Computed values

CoLi₂GeS₄ (Pc, #7) was studied in r²SCAN and HSE06 (remark: signs depend on the cell's orientation), where its piezoelectric stress coefficient (e11) equals -0.18 C/m², its piezoelectric stress coefficient (e12) equals 0.11 C/m², its piezoelectric stress coefficient (e13) equals 0.12 C/m², its piezoelectric stress coefficient (e15) equals -0.05 C/m², its piezoelectric stress coefficient (e24) equals 0.06 C/m² and its piezoelectric stress coefficient (e26) equals 0.08 C/m².

Within r2SCAN, eulytite (bismuth orthosilicate) (remark: signs depend on the cell's orientation) is found to have a piezoelectric stress coefficient (e14) of -0.09 C/m².

Within r2SCAN, Sc₄CuYS₈ (R3m, #160) (remark: signs depend on the cell's orientation) is found to have a piezoelectric stress coefficient (e15) of -0.10 C/m², a piezoelectric stress coefficient (e22) of 0.04 C/m², a piezoelectric stress coefficient (e31) of 0.00 C/m² and a piezoelectric stress coefficient (e33) of 0.00 C/m².

SnMgAg₂S₄ (I4̄, #82) was studied in r2SCAN (remark: signs depend on the cell's orientation), where its piezoelectric stress coefficient (e14) equals 0.35 C/m², its piezoelectric stress coefficient (e15) equals -0.04 C/m², its piezoelectric stress coefficient (e31) equals -0.02 C/m² and its piezoelectric stress coefficient (e36) equals 0.25 C/m².

Within r2SCAN, LiSiBO4 (I-4) (remark: signs depend on the cell's orientation) is found to have a piezoelectric stress coefficient (e14) of -0.19 C/m², a piezoelectric stress coefficient (e15) of 0.18 C/m², a piezoelectric stress coefficient (e31) of 0.03 C/m² and a piezoelectric stress coefficient (e36) of -0.49 C/m².

Mg2FeTeO6 (P1) was studied in r²SCAN+U and HSE06 (remark: signs depend on the cell's orientation), where its piezoelectric stress coefficient (e11) equals -0.22 C/m², its piezoelectric stress coefficient (e12) equals 0.21 C/m², its piezoelectric stress coefficient (e13) equals -0.02 C/m², its piezoelectric stress coefficient (e14) equals 0.19 C/m², its piezoelectric stress coefficient (e15) equals -0.17 C/m² and its piezoelectric stress coefficient (e16) equals 0.19 C/m².

Within r2SCAN, Be2Si2As3P (C2) (remark: signs depend on the cell's orientation) is found to have a piezoelectric stress coefficient (e34) of 0.12 C/m² and a piezoelectric stress coefficient (e36) of 0.11 C/m².

Within r²SCAN+U and HSE06, Cr₃WP₆O₂₄ (P1, #1) (remark: signs depend on the cell's orientation) is found to have a piezoelectric stress coefficient (e11) of 0.56 C/m², a piezoelectric stress coefficient (e12) of -0.16 C/m², a piezoelectric stress coefficient (e13) of -0.16 C/m², a piezoelectric stress coefficient (e14) of -0.44 C/m², a piezoelectric stress coefficient (e15) of -0.29 C/m² and a piezoelectric stress coefficient (e16) of 0.04 C/m².